Simulation summary

DFT (PBE) gives CrNbO4 (Cmmm) a longitudinal speed of sound in a polycrystal of 8.068 km/s, a transverse speed of sound in a polycrystal of 4.363 km/s and an elastic Debye temperature of 651.9 K.
rigid-ion Morse (force field) predicts that cubic ZrO₂ (Fm3̄m) has a longitudinal speed of sound in a polycrystal of 9.151 km/s, a transverse speed of sound in a polycrystal of 5.111 km/s and an elastic Debye temperature of 761.5 K. In experiments on ZrO2 (phase not stated), the longitudinal speed of sound is 7020 m/s (ceramic, sample density 5.70 g/cm3) and the transverse speed of sound is 3660 m/s, or 3.66 km/s (ceramic, sample density 5.70 g/cm3).
MACE-MPA-0 (machine-learned potential) predicts that ordered ZnSe₀.₇₅S₀.₂₅ (Pm3̄m) has a longitudinal speed of sound in a polycrystal of 4.532 km/s, a transverse speed of sound in a polycrystal of 2.478 km/s and an elastic Debye temperature of 310.3 K.
SevenNet-l3i5 (machine-learned potential) predicts that MgBa2TeO6 (Fm-3m) has a longitudinal speed of sound in a polycrystal of 5.697 km/s, a transverse speed of sound in a polycrystal of 3.399 km/s and an elastic Debye temperature of 465.1 K.
MACE-MPA-0 (machine-learned potential) gives RbKPtI₆ (F4̄3m) a longitudinal speed of sound in a polycrystal of 1.792 km/s, a transverse speed of sound in a polycrystal of 0.961 km/s and an elastic Debye temperature of 91.80 K.
MACE-MPA-0 (machine-learned potential) gives rock-salt CrN (Fm-3m) (remark: not the ground state) a longitudinal speed of sound in a polycrystal of 5.555 km/s, a transverse speed of sound in a polycrystal of 2.434 km/s and an elastic Debye temperature of 398.6 K.
MACE-MPA-0 (machine-learned potential) gives MoRh₃ (Pm3̄m) a longitudinal speed of sound in a polycrystal of 6.656 km/s, a transverse speed of sound in a polycrystal of 3.784 km/s and an elastic Debye temperature of 514.8 K.
DFT (PBE) predicts that Cd₂SnO₄ (Fd3̄m) has a longitudinal speed of sound in a polycrystal of 5.063 km/s, a transverse speed of sound in a polycrystal of 2.303 km/s and an elastic Debye temperature of 317.7 K.
DFT (PBEsol) predicts that SnPb3Te4 (Pm-3m) (remark: doubtful) has a longitudinal speed of sound in a polycrystal of 3.248 km/s, a transverse speed of sound in a polycrystal of 1.889 km/s and an elastic Debye temperature of 195.3 K.
PET-MAD-S 1.6 (machine-learned potential) predicts that TiC (Fm3̄m) (on the lattice of VC) has a longitudinal speed of sound in a polycrystal of 11.13 km/s, a transverse speed of sound in a polycrystal of 6.502 km/s and an elastic Debye temperature of 1036 K. Experiment gives unstrained TiC (Fm-3m) a longitudinal speed of sound of 10.12 km/s (ceramic, ultrasonic pulse-echo), a transverse speed of sound of 6.1 km/s (ceramic, 96% dense, pulse-echo ultrasonic) and a Debye temperature of 841 K.
DFT (PBEsol) predicts that Ga3SbAs2 (P3m1) (remark: doubtful: the k-mesh, or the interpolation on it, may be too coarse) has a longitudinal speed of sound in a polycrystal of 4.390 km/s, a transverse speed of sound in a polycrystal of 2.429 km/s and an elastic Debye temperature of 276.9 K.
DFT (PBE) predicts that B1 InN has a longitudinal speed of sound in a polycrystal of 5.878 km/s, a transverse speed of sound in a polycrystal of 3.393 km/s and an elastic Debye temperature of 473.9 K. Experimentally, InN (P63mc) has a Debye temperature of 674 K (300 K).
PET-OMat-S (machine-learned potential) predicts that Na₃CaYSe₄ (P4̄3m) has a longitudinal speed of sound in a polycrystal of 3.919 km/s, a transverse speed of sound in a polycrystal of 1.773 km/s and an elastic Debye temperature of 188.7 K.
SevenNet-0 (machine-learned potential) predicts that CoNi3Pt8 (Pm-3m) has a longitudinal speed of sound in a polycrystal of 3.916 km/s, a transverse speed of sound in a polycrystal of 1.173 km/s and an elastic Debye temperature of 158.4 K.
SevenNet-l3i5 (machine-learned potential) gives MnNi2O4 (Fd-3m) (remark: not the ground state) a longitudinal speed of sound in a polycrystal of 6.203 km/s, a transverse speed of sound in a polycrystal of 2.834 km/s and an elastic Debye temperature of 435.4 K.
GFN1-xTB (tight binding) predicts that CdZnGa₄O₈ (F4̄3m) has a longitudinal speed of sound in a polycrystal of 4.667 km/s, a transverse speed of sound in a polycrystal of 2.277 km/s and an elastic Debye temperature of 333.8 K.